Calculated properties

Crystal; Space group; Case; Functional; Formation enthalpy [eV]
La₂Zn₃MnGe₄; P4̄m2, no. 115; neutral H interstitial (Hᵢ), 30-atom cell, μ_i = μ_i(pure element); GGA-PBEsol; 0.04